DFT results

[r²SCAN] InAg6Ni3Sb (space group Cm), under uniaxial strain of -0.5% in the [010] direction: V/N = 16.2 A^3/atom
[SevenNet-0 (machine-learned potential)] Au4PdY (space group R3m): V/N = 19.6 A^3/atom
[DFT-LDA] Mo3Ru2Nb3 (space group Immm): computed bandgap energy = 0.00 eV
[Stillinger-Weber (force field)] ZnCd5S2Te4 (space group Cm) (remark: without LO-TO splitting): highest-frequency Γ mode without LO–TO splitting = 396 cm-1